First-principles data

r²SCAN on r²SCAN+rVV10 geometries gives an I atom (in I2Ti; bonded to Ti; accepting an H bond from O; one of 2 alike) of the adsorbed product of the step O-H* + O-TiI3* → (O)2TiI2* + HI (earlier: TiI4 binds at O-H and loses I as HI) on hydroxylated (001) surface of anatase TiO2 with 4.7 terminal OH groups per nm² (θ = 0.78 nm⁻²) (remark: the real surface's full reconstruction is left out; the product may have lower forms) a Bader atomic charge q(I) in the electronic ground state of -0.47 e, an I Bader charge (core-hole state, incl. hole charge) of 0.16 e and a gain in QTAIM electron population of the adsorbate due to the core hole (exaggerates the charge transfer) of 0.26.